Calculated properties

ωB97X-D3(BJ) gives the reactant complex of the gas-phase protolysis Ti(CH3O)2F2 + CH3OH → Ti(CH3O)3F + HF (singlet) a Ti-F bond length (bond that breaks during the reaction) of 1.81 Å, a MBO of the Ti–F bond that breaks in the reaction of 0.83, a H-O bond length (bond that breaks during the reaction) of 0.97 Å, a MBO of the H–O bond that breaks in the reaction of 0.95, a d(Ti–O) for the bond formed by the reaction of 2.26 Å and a Mayer bond order (MBO) of the Ti–O bond created during the reaction of 0.29.